Compound, System, Method, Remark, Thermochemical threshold energy at 0 K [eV]
the gas-phase dissociative electron attachment e⁻ + PtMe2(cod) → PtMe(cod)⁻ (rearranged) + CH3, "cod: 1,5-cyclooctadiene", PBE0-D3(BJ)//ωB97X-D3(BJ), not checked against measurements, 1.85